Compound, Space group, Case, Method, Result
Ag₂MgBa₃, No. 123, -, SevenNet-l3i5 (machine-learned potential), elastic constant C44 10.05 GPa; Poisson's ratio (Hill average) 0.282; longitudinal speed of sound in a polycrystal 2.703 km/s; transverse speed of sound in a polycrystal 1.489 km/s; elastic Debye temperature 146.5 K
CuPt₅, No. 123, "(110) slab, 7.8 Å film", PBEsol, calculated band gap 0.00 eV
SnCr₈, No. 139, -, r2SCAN, density 8.042 g/cm³; mean distance to the nearest neighbour 2.394 Å; lattice constant a 8.733 Å; lattice constant c 2.896 Å; mean distance from Cr to its 14 nearest neighbours 2.675 Å
AlB2-type ZrB₂, No. 191, "Al dopant on a Zr site (Al_Zr), 1 in 8", HSE06, substitution energy 3.90 eV